formula, symmetry, method, hole mass (harmonic mean over directions) [m_e]
monoclinic Mg4ZnCdO6, C2/m, rev-vdW-DF2, 1.051
rhombohedral Ga4AlP3As2, R3m, r²SCAN, 0.208